Simulation summary

Q: What does LDA give for NiPtCo (Imm2, #44) (ε$_{biax}$ = -2% in the (001) plane)?
A: The density of states within about 0.2 eV of the Fermi level is 1.012 states/eV per atom, the mean Fermi velocity is 3.075 10⁵ m/s, the spin polarisation near the Fermi level is -59.49 % and the largest spin moment on one atom is 1.769 μB.

Q: What does PBE give for AlIn$_{2}$Co$_{2}$ (Cmce, #64)?
A: The magnetic moment is 0.26 μB/atom.

Q: What does PBE give for ordered In$_{0.5}$Ga$_{0.25}$Al$_{0.25}$P (P3m1, #156) (cell parameters taken from In$_{2}$GaAlAs$_{4}$)?
A: The mean distance to the nearest neighbour is 2.543 Å and the mean distance from the P site to its 4 nearest neighbours is 2.584 Å.

Q: What does r²SCAN+rVV10 give for anti-Ruddlesden–Popper Bi$_{2}$Ca$_{4}$O?
A: The bulk modulus is 51 GPa.

Q: What does MACE-MPA-0 (machine-learned potential) give for Ga$_{2}$ZnLa$_{2}$Li (P-6m2, #187) (remark: doubtful: it relaxed to a cell whose proportions differ from the given one's by over 8%)?
A: The lowest optical phonon at the zone centre (negative if imaginary) is -58.20 cm⁻¹.

Q: What does LDA give for ordered W$_{0.5}$Mo$_{0.5}$B$_{2}$ (P-3m1, #164) (ordering with P-3m1 symmetry, 0% of pairs unlike) (remark: doubtful: it includes the strain energy of another functional's geometry)?
A: The energy relative to the P-3m1 order with 14% unlike pairs is 1.867 meV/atom.

Task: estimate the r2SCAN result for ordered In$_{0.5}$Al$_{0.5}$N (P-6m2, #187) (cell parameters taken from GaAlN$_{2}$).
Answer: computed band gap 2.19 eV
Measurements on In0.5Al0.5N (alloy, wurtzite, P63mc) find an optical gap of 2.56 eV (film, sputtered on sapphire, degenerate n-type 10^20-10^21 cm-3, Burstein-Moss shifted).

Task: estimate the PET-MAD-S 1.6 (machine-learned potential) result for In$_{6}$ZrBa (P4/mmm, #123).
Answer: lowest optical phonon at the zone centre (negative if imaginary) 24.63 cm⁻¹

Q: What does SevenNet-0 (machine-learned potential) give for GeSi2N4 (P21/m) (+2% biaxial strain in the (001) plane)?
A: The volume is 11.5 Å³/atom.

Q: What does r2SCAN give for VTaO$_{5}$ (Pnma, #62) (ε$_{biax}$ = -2.4% in the (001) plane)?
A: The longest distance from V to its first shell of neighbours is 1.722 Å and the strain normal to the (001) plane is 2.879 %.

Task: estimate the PET-OMat-S (machine-learned potential) result for MoWN$_{3}$F$_{3}$ (Cm, #8).
Answer: lowest optical phonon at the zone centre (negative if imaginary) 51.27 cm⁻¹

Q: What does PBEsol give for silver(I) chromate (Cmcm, #63) (cell parameters taken from Na$_{2}$CrO$_{4}$)?
A: The electron effective mass is 1.42 m_e.